Computed values

a search for surface states (r2SCAN) gives calcite-type indium borate a theoretical energy range of the band gap covered by surface states of 0.71 eV, a theoretical extent of occupied surface states into the band gap of 0.55 eV and a theoretical extension of empty surface states into the gap from the conduction band edge of 0.16 eV.